Task: estimate the r2SCAN+rVV10 result for a-Ge22Te23Se55 (remark: a learned potential made the glass).
Answer: mass density 4.565 g/cm3, Young's modulus 15.2 GPa, mean coordination number ⟨r⟩ 2.48, average distance between bonded atoms 2.464 Å and ΔEf -0.102 eV atom⁻¹